We ran DFT-r2SCAN on CrPd$_5$As (101) (space group P4/mmm, #123) (half a plane of Pd termination above Pd and Pd) and found that its outer atoms move out from slab middle (Pd) is -0.21 Å.
When Hf$_\text{i}$ in BaHf$_2$O$_5$ (space group C2/m, #12) is calculated with r²SCAN with HSE06 band edges (remark: further charges may be stable), the transition level above valence band (+4/+3) is 4.05 eV, the transition level below conduction band (+4/+3) is 1.06 eV, the transition level above valence band (+3/+2) is 4.16 eV and the transition level below conduction band (+3/+2) is 0.95 eV.
When Sb$_\text{i}$ in GaAlSb$_2$ (space group P$\bar{4}$m2, #115) (at the chemical potential limit most favorable to the defect) is calculated with r²SCAN+rVV10 with HSE06 band edges (remark: further charges may be stable), the formation energy with Fermi level at valence band top (charge 0) is 3.12 eV and the formation energy with Fermi level at valence band top (charge -1) is 3.70 eV.
When GdH$_3$ (10$\bar{1}$1) (space group P6$_3$/mmc, #194) (Gd termination above 2 H) is calculated with DFT-r2SCAN, the moment within spheres of topmost atoms (Gd) is 6.77 μB.
We ran DFT-HSE06 on H$_\text{C}$ in 4H-SiC (space group P6$_3$mc, #186) (2a (0, 0, 0.19)) and found that its relaxation energy (hole capture at charge 0) is 0.42 eV, its mean phonon energy (hole capture at charge 0) is 80 meV, its lower bound on the Huang Rhys factor (hole capture at charge 0) is 5.2, its classical barrier to nonradiative capture (hole capture at charge 0) is 1.48 eV, its emission peak if radiative (hole capture at charge 0) is 1.57 eV and its emission width at 300 K (hole capture at charge 0) is 0.45 eV.
When F$_\text{O}$ in MgSeO$_3$ (space group Pnma, #62) (Wyckoff position 8d at (0.18, 0.08, 0.36)) is calculated with r²SCAN with HSE06 band edges, the unpaired electrons (charge +1) is 0.00, the unpaired electrons (charge 0) is 1 and the unpaired electrons (charge -1) is 0.00.
We ran DFT-HSE06 on C on O's site next to interstitial H in bixbyite In2O3 (space group Ia-3) (remark: C_O–H_i(+7) may not be converged) and found that its metastable transition level above valence band (+7/+6) is 1.14 eV and its metastable transition level below conduction band (+7/+6) is 1.46 eV.
We ran r²SCAN+rVV10 on a random mixed crystal of Mo$_{0.95}$Hf$_{0.05}$Se$_2$ (space group R3m, #160) and found that its volume is 20.7 Å³/atom.